Computed values

BeCuGaSe3 (No. 1), Cm configuration, 71% heteroatomic pairs
functional: PBEsol
remark: doubtful: it relaxed to a cell whose proportions differ from the given one's by over 8%
calculated energy gap: 0.61 eV

Mn2Co21B6 (No. 225), (001) in-plane biaxial strain of -0.75%
functional: PBEsol
net spin moment: 0.83 μB/atom

SrPb2As2 (No. 164)
functional: EV93
calculated energy gap: 0.41 eV

Fr2NaLiTe2 (No. 115)
functional: PBEsol
formation energy per atom: -0.98 eV atom⁻¹